First-principles data

We ran r²SCAN on Ir4GaAl2(1 0 5) surface (I4/mmm, No. 139) and found that its WF is 4.84 eV.
We ran r²SCAN on TcRu3 (Pmmn, No. 59) and found that its density ρ is 12.21 g/cm3, its signed distance to the hull of all other phases (positive above) is 5 meV per atom, its cohesive energy is 6.35 eV/atom and its Fermi-level density of states is 0.68 per eV per atom.